formula; symmetry; system; experimental value; method; result
trigonal CGeSi2; #156; -2.4% [0001] uniaxial strain; -; GFN1-xTB (tight binding); lowest zone-center optical phonon frequency (negative if imaginary) 94.38 1/cm
tetragonal CuO; #131; +1% [110] uniaxial strain; -; AM05; "electronic density of states near the Fermi level (within about 0.2 eV) 0.548 states/eV per atom; mean magnitude of the group velocity on the Fermi surface 3.028 10⁵ m/s; E_strained − E_unstrained 0.009 meV atom⁻¹; applied uniaxial stress (σ > 0 for tension) 0.077 GPa"
tetragonal O2Zr; -; +3% [110] uniaxial strain; unstrained O2Zr (tetragonal, P42/nmc): a = 5.11 Å (face-centred fluorite-type cell), density = 6.1 g/cm³; DFT (PBEsol); "length of lattice vector a 3.628 angstrom; c-axis length 5.159 angstrom; ρ_calc 6.030 g/cc; mean NN distance 2.086 angstrom; shortest O–neighbor distance in the first coordination shell 2.086 angstrom; longest O bond length in the first coordination shell 2.086 angstrom"
orthorhombic O4TiV; #30; -2.4% equibiaxial strain in (100); -; DFT (PBEsol); "electronic density of states near the Fermi level (within about 0.4 eV) 0.425 states/eV per atom; spin polarization ratio near the Fermi energy 90.59 %; largest single-site spin moment (m_max) 0.933 μ_B; E_strained − E_unstrained 14.85 meV atom⁻¹; average in-plane stress (tensile positive) -10.01 GPa"
trigonal S7SeSnW3; #156; -; -; DFT (PBEsol); electronic density of states near the Fermi level (within about 0.4 eV) 0.088 states/eV per atom
CdZrO2Br2; P4mm; -; -; DFT-LDA; conduction-band effective mass 0.37 m_0
orthorhombic CSi; #38; +2% equibiaxial strain in (001); -; DFT (PBEsol); lowest zone-center optical phonon frequency (negative if imaginary) 182.1 1/cm
hexagonal ReS4Ti; #187; under 2 GPa pressure; -; DFT-LDA; net spin moment 0.0 μB per atom
monoclinic CNa2O3; #12; +2% equibiaxial strain in (010); -; TPSS; calculated smallest direct gap 4.528 eV
hexagonal Na2Pt; #194; under biaxial strain of +1.5% in the (10-10) plane, other dimensions fixed; -; DFT-LDA; calculated band-gap energy 0.0 eV
monoclinic MoS4Se4W3; #8; +0.8% equibiaxial strain in (100); -; GFN1-xTB (tight binding); conduction-band effective mass 0.87 m_0
NiW3; Fm-3m; -; -; SevenNet-0 (machine-learned potential); formation energy per atom 0.1 eV/atom